Calculated properties

crystal, symmetry, case, functional, remark, "295 K ordinary Hall coeff. (low field, B along a, − for electrons, + for holes) [×10⁻¹⁰ m³/C]", ordinary part of the weak-field Hall coefficient at 295 K for H//c (RH < 0 if electron-like) [×10⁻¹⁰ m³/C], "ordinary ⟨RH⟩ (295 K, B → 0, orientation average) [×10⁻¹⁰ m³/C]"
SrSn3, R-3m, r2SCAN structure, HSE06 + Boltzmann transport with a constant mean free path, the same calculation in r2SCAN missed its lab check, 7.67, 6.29, 7.21